We ran HSE on KCl₂ in I4/mmm (remark: without LO-TO splitting) and found that its ω_max(Γ) is 479 1/cm.